Calculations on rhombohedral ordered ZnTe0.5Se0.5 (R3m) with AMSET without the carriers' screening of phonons (r2SCAN's bands fitted to HSE06's, with spin-orbit coupling) yield an electron drift mobility μ computed using AMSET at a carrier density of 10¹⁹ cm⁻³ and 900 K of 76 cm²/(V s).
Calculations on Li2ZnSiTe4 (I-42m) with AMSET without the carriers' screening of phonons (r2SCAN's bands fitted to HSE06's, with spin-orbit coupling) yield an electron drift mobility μ computed using AMSET at a carrier density of 10¹⁹ cm⁻³ and 900 K of 26 cm²/(V s).